DFT results

1. Os3Sb2As4 (P2_1/c): r2SCAN cell volume per atom 18.6 Å3/atom
2. NbI4 (C2/m): r2SCAN+D4 ΔHf -0.58 eV per atom [lab value: NbI4 (Cmc21): formation enthalpy -260 kJ/mol, or -0.539 eV/atom]
3. LiCrF4 (Cmmm): r2SCAN cell volume per atom 10.6 Å3/atom
4. Pb3NiY5 (P6_3/mcm): r2SCAN cell volume per atom 27.0 Å3/atom
5. Cu3FeCsAs2 (Pnma): r2SCAN+rVV10 calculated density 6.53 g/cm^3, energy relative to competing phases 38 meV/atom, crystal binding energy relative to isolated atoms 3.67 eV per atom, total density of states (TDOS) at EF 0.28 per eV per atom
6. MnO(OH)·H2O (P21): r2SCAN cell volume per atom 7.6 Å3/atom
7. CsMo2O13P3 (P2/c): r2SCAN+U net spin moment 0.00 μ_B/atom
8. ZnEuGe (P6_3/mmc): r2SCAN cell volume per atom 22.7 Å3/atom
9. BiCoO3 (Cc): r2SCAN+U ΔHf -1.22 eV per atom
10. HoOBr (P4/nmm): r2SCAN+rVV10 bulk modulus B0 43 GPa
11. Mn2NiCu2 (C2/m): r2SCAN net spin moment 0.00 μ_B/atom
12. Hf2MgN2Se2 (R-3m): PBE cell volume per atom 16.5 Å3/atom